When Y15Bi4Mg5AsSe15(01-12) (R-3m) is calculated with r2SCAN+rVV10, the work function φ is 3.21 eV. When the (211) surface of lithium antimonide (LiSb2) (Fm-3m) is calculated with r2SCAN+rVV10, the work function φ is 3.75 eV. When the (112) surface of vanadium molybdenum silicide (V2MoSi) (P42/mmc) is calculated with DFT (r2SCAN), the work function φ is 3.95 eV. When the (001) surface of MgAlB4 (Immm) is calculated with DFT (r2SCAN), the work function φ is 4.21 eV. We ran r2SCAN+rVV10 on intermetallic Pb4Bi3(11-20) (R-3) and found that its work function φ is 4.04 eV. When the (10-2) surface of indium tin oxide (In8Sn2O15) (C2/c) is calculated with DFT (r2SCAN), the work function φ is 3.85 eV. We ran DFT (r2SCAN) on the (102) surface of thorium iridium antimonide (ThIrSb3) (Pbcm) and found that its work function φ is 4.27 eV. We ran r2SCAN+rVV10 on BaNiO3-type barium zirconium selenide(10-10) and found that its work function φ is 4.47 eV. When the (001) surface of Cd2B9N9 (P2/m) is calculated with DFT (r2SCAN), the work function φ is 3.66 eV. We ran DFT (r2SCAN) on the (001) surface of Ru4AlSi3 (P4/mmm) and found that its work function φ is 4.76 eV. When the (102) surface of strontium mercury hydride (Sr3Hg2H4) (I4/mmm) is calculated with DFT (r2SCAN), the work function φ is 2.73 eV. When intermetallic Na8CaPd(101) (Cmcm) is calculated with DFT (r2SCAN), the work function φ is 2.90 eV. We ran DFT (r2SCAN) on intermetallic ZrNb7(104) (P4/mmm) and found that its work function φ is 4.51 eV. We ran DFT (r2SCAN) on Ta9Ir8AuIn2Sn7(001) (I-4m2) and found that its work function φ is 4.01 eV. When intermetallic AgZnIn4(110) (P4/nbm) is calculated with DFT (r2SCAN), the work function φ is 4.18 eV. We ran DFT (r2SCAN) on the (10-14) surface of Nb2CN (R-3m) and found that its work function φ is 3.29 eV.